Formula, Case, Method, Remark, Result
2H-aluminum nitride, "(Ga(Al) + Hf(Al)) complex, charge 0, spin 1/2, about C1 symmetry, nucleus: Al with 4 N at 1.90 to 1.92 Å, 2.97 Å from the atom with the most spin", r2SCAN on HSE06 geometries, -, ²⁷Al CQ -1.77 MHz; integrated spin magnetization in the atom's Voronoi volume 0.124 electrons
α-alumina, "(Ca(Al) + Ge(Al)) complex, charge -1, spin 1/2, about C3 symmetry, nucleus: Al with 6 O at 1.85 to 2.00 Å, 3.54 Å from the atom with the most spin, mean of 3 alike", HSE06 hybrid DFT, this charge is never the stable one, ²⁷Al CQ -3.88 MHz; quadrupole asymmetry parameter 0.65; integrated spin magnetization in the atom's Voronoi volume 0.002 electrons; net p-electron spin within the atom's projector augmented-wave sphere 0.001 electrons; atomic d spin population ρd (PAW sphere) 0.001 electrons